DFT results

Crystal & Symmetry & System & Functional & Remark & Result \\
\hline
monoclinic WCa2O5 & P2_1/c, #14 & - & hybrid DFT (HSE06) & - & calculated least direct gap 4.24 eV \\
tetragonal In2ZnCu2S5 & I-42d, #122 & - & r²SCAN+rVV10 & - & formation energy -0.70 eV per atom \\
orthorhombic Cu4Li5P6 & Immm, #71 & - & DFT (r2SCAN) & - & elongation of the equilibrium shape 1.15; flatness of the equilibrium shape 1.14; share of the equilibrium shape on its main form of face 34 %; mean surface energy of the equilibrium shape 0.76 J/m²; formation energy of a 5 nm particle -0.432 eV per atom; sphericity of the equilibrium shape 0.92 \\
monoclinic WCrSr2O6 & C2/m, #12 & - & r²SCAN+U & - & volume 12.1 Å³ per atom \\
monoclinic Ca7BaGe16O40 & Cm, #8 & - & r²SCANh & - & calculated band gap 4.45 eV \\
tetragonal CdHg7Mg8Si16As32 & I-4, #82 & - & r²SCANh & - & calculated band gap 1.66 eV \\
triclinic Ga7Fe8BeTe8O48 & P1, #1 & - & hybrid DFT (HSE06) & - & density 6.00 g/cm³; energy above competing phases 102 meV/atom \\
rhombohedral aluminum arsenite & R-3, #148 & - & r²SCAN+D4 & without LO-TO splitting & highest zone-center phonon 812 cm⁻¹ \\
orthorhombic ZnPr6N4 & Cmcm, #63 & - & DFT (r2SCAN) & - & volume 20.9 Å³ per atom \\
chalcopyrite BeGeAs2 & - & temperature: 300, carriers: electrons, doping: 19 & DFT (r2SCAN) & - & longitudinal modulus, as AMSET was given it 152 GPa \\
tetragonal SnTiO4 & P-42_1m, #113 & - & the study of doping limits (r²SCAN+rVV10, against HSE06's band edges) & - & p-type doping limit above the valence-band top 1.27 eV; n-type doping limit below the conduction-band bottom -0.20 eV \\
NaNdO2 & I41/amd & start: r²SCAN & GW (G0W0@r²SCAN) & 4f levels left out & calculated band gap 5.61 eV \\
NaCuTe2 & P21/c & (001) surface & DFT (r2SCAN) & - & surface energy 0.15 J/m² \\
(001) orthorhombic ordered SiTe0.25Se0.75 surface & Pmn2_1, #31 & - & r²SCAN+rVV10 & - & semilocal electron affinity 4.22 eV; semilocal ionisation energy 4.37 eV \\
(0001) 1T-platinum diselenide surface & - & - & r²SCAN+rVV10 & - & ionization energy 5.15 eV \\
orthorhombic ordered MgTe0.75Se0.25 & Pmm2, #25 & - & hybrid DFT (HSE06) & - & calculated band gap 2.90 eV \\